Computed values

compound & symmetry & functional & remark & C$_{11}$ [GPa] & C$_{12}$ [GPa] & C$_{13}$ [GPa] & C$_{33}$ [GPa] & C$_{44}$ [GPa] \\
\hline
SbNi$_8$CuSn$_2$ & P3m1, trigonal & PET-OMat-S (machine-learned potential) & - & 247.3 & 132.7 & 96.98 & 280.1 & 23.50 \\
SiC & P-4m2 & GFN1-xTB (tight binding) & doubtful: the cell is unstable against strain in DFT & 242.6 & 96.38 & 189.3 & 399.4 & -68.16 \\